Computed values

compound & symmetry & case & functional & result \\
\hline
orthorhombic Cd1 Cs3 Ga1 O4 & P2_12_12_1, No. 19 & temperature: 300 & Boltzmann equation in r²SCAN & direction-averaged lattice contribution to the thermal conductivity at room temperature from Boltzmann transport theory at the r2SCAN level 0.69 W/(m K); κ$_{lat}$ along the lowest-conductivity axis (T = 300 K, BTE, r²SCAN) 0.49 W/(m K); ratio of largest to smallest principal lattice thermal conductivity at room temperature from the phonon Boltzmann equation at the r²SCAN level 2.22; mean relative phonon linewidth at room temperature (r2SCAN) 5.7 %; relative coherence contribution to the lattice thermal conductivity at room temperature (r2SCAN) 44 % \\
hexagonal LaNiAsO$_6$ & P$\bar{6}$c2 & - & r²SCAN & ΔE$_f$ -2.00 eV per atom \\